DFT results

## fcc Au Σ11 (113)[1-10] symmetric tilt grain boundary containing N solute, one solute atom per 0.71 nm²
r2SCAN meta-GGA results
remark: this method missed its lab check
segregation energy from an interstitial site in bulk Au (negative if bound) (most stable site): -0.36 eV

## amorphous 2:1:3 indium-gallium-zinc oxide, Zn atom (bonded to 4 O; 2.93 Å from the defect) at an O vacancy holding one H (charge +1; as H on metal; the missing O was bonded to 4 In; nearest metals In at 2.1 Å, In at 2.2 Å, In at 2.4 Å, In at 2.7 Å and Zn at 3.0 Å)
r2SCAN meta-GGA results
remark: such values missed their lab check; a learned potential made the glass
quadrupole coupling C_Q of ⁶⁷Zn: 21.9 MHz
field-gradient asymmetry η: 0.34

## Al0.25Ga0.75N grown pseudomorphically on GaN(0001), N atom (bonded to 4 Ga at 1.86 to 2.01 Å; 3.2 Å from the defect's centre; 3.5 Å into the GaN from the interface at the N face (000-1) of GaN) at an N vacancy (charge +3; 3.6 Å into the GaN from the interface at the N face (000-1) of GaN) in a stack
r2SCAN ΔSCF on HSE06 geometries results
remark: atoms' shifts narrowly missed their lab check; one small model of the interface; the alloy is an ordered stand-in
core-level N 1s binding-energy shift (relative to the same atom without the defect): 1.23 eV

## alpha-quartz SiO2, Cu-Ga pair (Cu_i–Ga_Si), charge -1, spin 1/2, about C1 symmetry, nucleus: Ga with 4 O at 1.77 to 1.85 Å, part of the defect, 2.82 Å from the atom with the most spin
DD-PBE0 on HSE06 geometries results
remark: this charge is never the stable one; the isotropic part lacks core polarization
isotropic ⁶⁹Ga hyperfine coupling a: 2.95 MHz
axial ⁶⁹Ga hyperfine coupling b (A∥ = a + 2b): 0.27 MHz

## amorphous In-Ga-Zn oxide (In:Ga:Zn = 2:1:2), O atom (bonded to 3 In; 3.10 Å from the defect) at an O vacancy holding one H (charge +1; as H on metal; the missing O was bonded to 1 In, 1 Ga and 1 Zn; nearest metals Ga at 1.7 Å, In at 2.3 Å, Zn at 2.4 Å, In at 3.3 Å and Zn at 3.3 Å)
LAK on r2SCAN geometries results
remark: such values missed their lab check; a learned potential made the glass
quadrupole coupling C_Q of ¹⁷O: 3.91 MHz

## 4H-SiC in P63mc, N-N pair (N_i–N_i), 4H polytype, charge -2, on the C site with 4 Si at 1.88 to 1.90 Å
r2SCAN meta-GGA results
remark: such values missed their lab check
initial-state C 1s binding-energy shift from the perfect crystal (one atom 0.9 Å from the defect's centre): 0.13 eV
initial-state Si 2p binding-energy shift from the perfect crystal (one atom 1.4 Å from the defect's centre): -1.30 eV
initial-state Si 2p binding-energy shift from the perfect crystal (one atom 2.3 Å from the defect's centre): -1.20 eV
initial-state Si 2p binding-energy shift from the perfect crystal (one atom 2.4 Å from the defect's centre): -1.20 eV
initial-state C 1s binding-energy shift from the perfect crystal (one atom 2.5 Å from the defect's centre): -1.61 eV
initial-state C 1s binding-energy shift from the perfect crystal (one atom 2.6 Å from the defect's centre): -1.60 eV

## monoclinic As2Se3, Co at the As position (Co_As), on the 4e site with 3 Se neighbours at a mean 2.42 Å
r2SCAN+rVV10 results
Bader charge of the Co atom (defect charge -1): 0.75 e

## monoclinic HfO2 in P21/c, W-Si pair (W_Hf–Si_Hf), charge -1, spin 1/2, about C1 symmetry, nucleus: Hf with 7 O at 2.05 to 2.26 Å, 3.37 Å from the atom with the most spin
DD-PBE0 on HSE06 geometries results
remark: may be spin-contaminated
net spin on the atom (in its Voronoi cell): 0.005 electrons

## elementary step N2O* → NO* + N* on the Ru(0001) surface precovered by 1.9 chd nm⁻², 1.59 nm² cell, chd: 1,3-cyclohexadiene
optB88-vdW//rev-vdW-DF2 results
remark: the same calculation in rev-vdW-DF2 missed its lab check on clean surfaces' barriers; the clean surface's value is doubtful; the clean surface's cell may differ in width
energy of the transition state less that on the clean surface, both relative to the gas: -0.24 eV

## OH⁻-induced splitting of the Zr–N bond in the oxidized zirconium nitride surface model ZrF3-NH2 under aqueous conditions, 3 further explicit waters, etchant at 1 mol/L, hydrolysis
LC-ωPBE-D3(BJ)/SMD//B3LYP-D4 results
remark: this method missed its lab check; the change with temperature is unreliable; the metal has fewer neighbors than in many solids, so may react far more easily than its film; the metal may hold too few waters; ωB97M-V's barriers on metals are below measured ones
log10 of the Eyring rate per bond in s⁻¹ (80 °C, 1 mol/L of etchant): 5.3

## beta-Ga2O3 in C2/m, Li on Ga's site next to Si on Ga's site, charge +1, spin 1, on the Ga site with 4 O at a mean 1.84 Å and the Ga site with 4 O at a mean 1.84 Å, about C1 symmetry, nucleus: Si with 4 O at 1.61 to 1.67 Å, part of the defect, 3.52 Å from the atom with the most spin
HSE06 hybrid DFT results
remark: the isotropic part lacks core polarization
isotropic ²⁹Si hyperfine coupling a: 0.11 MHz
axial ²⁹Si hyperfine coupling b (A∥ = a + 2b): -0.19 MHz

## Ruddlesden–Popper (RP) compound Sr4Sn3O10, stress-free, space group P21/c, the ideal Ruddlesden-Popper cell's axes a ≤ b, single domain at 0 K and fixed strain
DFT (PBEsol) results
remark: not checked against measurements; the Ruddlesden-Popper cell can't hold tilts that may lower it
permittivity between fields of ±1 MV/cm (along b): 17.7
polarization induced by 1 MV/cm (along b): 1.48 μC/cm²
energy density stored at 1 MV/cm (along b): 0.74 J/cm³